{"formula": "Ba2InTaO6", "sg": "Fm-3m", "case": "N on O's site", "xc": "r2SCAN with HSE06 band edges", "number of unpaired electrons in the +3 charge state": 2, "number of unpaired electrons in the +2 charge state": 1, "number of unpaired electrons in the +1 charge state": 2, "number of unpaired electrons in the 0 charge state": 1, "number of unpaired electrons in the -1 charge state": 0.00}
{"formula": "Ca2SnO4", "sg": "Imma", "case": "Li on Ca's site, site 4e at 0 0.25 0.61", "xc": "r2SCAN with HSE06 band edges", "remark": "further charges may be stable", "number of unpaired electrons in the 0 charge state": 1, "number of unpaired electrons in the -1 charge state": 0.00}
{"formula": "Y₂Hf₂O₅Se₂", "sg": "I4/mmm", "case": "O vacancy defect, site 8g at 0 0.5 0.1", "xc": "r2SCAN with HSE06 band edges", "remark": "further charges may be stable", "number of unpaired electrons in the +2 charge state": 0.00, "number of unpaired electrons in the +1 charge state": 1, "number of unpaired electrons in the 0 charge state": 0.00}
{"formula": "lithium borohydride monoammoniate", "sg": "Pnma", "case": "H vacancy defect, site 4c at 0.26 0.25 0.95", "xc": "r2SCAN+rVV10 with HSE06 band edges", "number of unpaired electrons in the +1 charge state": 0.00, "number of unpaired electrons in the 0 charge state": 1, "number of unpaired electrons in the -1 charge state": 0.00}
{"formula": "Lu5GaS9", "sg": "P-1", "case": "Mg on Lu's site, site 2i at 0.25 0.49 0.01", "xc": "r2SCAN with HSE06 band edges", "remark": "further charges may be stable", "number of unpaired electrons in the 0 charge state": 1, "number of unpaired electrons in the -1 charge state": 0.00}
{"formula": "As₂Se₂S", "sg": "C2/m", "case": "Se antisite on the As site, site 4i at 0.11 0 0.42", "xc": "r2SCAN+rVV10 with HSE06 band edges", "number of unpaired electrons in the +1 charge state": 0.00, "number of unpaired electrons in the 0 charge state": 1, "number of unpaired electrons in the -1 charge state": 0.00, "number of unpaired electrons in the -3 charge state": 0.00}
{"formula": "pseudowollastonite-type barium germanate", "sg": "C2/c", "case": "Sb substitutional on Ge, site 8f at 0.12 0.46 0.25", "xc": "r2SCAN with HSE06 band edges", "number of unpaired electrons in the +1 charge state": 0.00, "number of unpaired electrons in the 0 charge state": 1, "number of unpaired electrons in the -1 charge state": 0.00}
{"formula": "yttrium scandate", "sg": "P6₃cm", "case": "Zr substitutional on Sc", "xc": "r2SCAN with HSE06 band edges", "number of unpaired electrons in the +1 charge state": 0.00, "number of unpaired electrons in the 0 charge state": 1, "number of unpaired electrons in the -1 charge state": 0.00}
{"formula": "LaV₂O₆(IO₃)", "sg": "Pbcm", "case": "Mo substitutional on vanadium, site 4d at 0.18 0.77 0.25", "xc": "r2SCAN with HSE06 band edges", "remark": "further charges may be stable", "number of unpaired electrons in the +1 charge state": 0.00, "number of unpaired electrons in the 0 charge state": 1}
{"formula": "Ag2ZnSnS4", "sg": "I-4", "case": "Sn on Zn's site", "xc": "r2SCAN with HSE06 band edges", "remark": "further charges may be stable", "number of unpaired electrons in the +2 charge state": 0.00, "number of unpaired electrons in the +1 charge state": 1, "number of unpaired electrons in the 0 charge state": 0.00}
{"formula": "Pr₅Si₂O₈(SeO₃)₃F", "sg": "P1̄", "case": "H at an interstitial site", "xc": "r2SCAN with HSE06 band edges", "number of unpaired electrons in the +1 charge state": 0.00, "number of unpaired electrons in the 0 charge state": 1, "number of unpaired electrons in the -1 charge state": 0.00}
{"formula": "Ag₃VSe₃S", "sg": "R3m", "case": "Se self-interstitial", "xc": "r2SCAN+rVV10 with HSE06 band edges", "number of unpaired electrons in the 0 charge state": 0.00, "number of unpaired electrons in the -1 charge state": 1}
{"formula": "MgHg3Se4", "sg": "P-43m", "case": "Se on Hg's site", "xc": "r2SCAN+rVV10 with HSE06 band edges", "number of unpaired electrons in the +2 charge state": 0.00, "number of unpaired electrons in the +1 charge state": 1, "number of unpaired electrons in the 0 charge state": 0.00}
{"formula": "Si2(CN2)N2", "sg": "Aea2", "case": "Cr on C's site", "xc": "r2SCAN with HSE06 band edges", "number of unpaired electrons in the +2 charge state": 0.00, "number of unpaired electrons in the +1 charge state": 1, "number of unpaired electrons in the 0 charge state": 2, "number of unpaired electrons in the -2 charge state": 2, "number of unpaired electrons in the -3 charge state": 1}
{"formula": "Ba3Ti2O7", "sg": "Fmm2", "case": "N on O's site, site 16e at 0.24 0.09 0.27", "xc": "r2SCAN with HSE06 band edges", "number of unpaired electrons in the +3 charge state": 0.00, "number of unpaired electrons in the +1 charge state": 0.00, "number of unpaired electrons in the 0 charge state": 1, "number of unpaired electrons in the -1 charge state": 0.00}
{"formula": "LaHPo", "sg": "P6̄m2", "case": "vanadium substitutional on La", "xc": "r2SCAN with HSE06 band edges", "number of unpaired electrons in the +1 charge state": 3, "number of unpaired electrons in the -1 charge state": 3}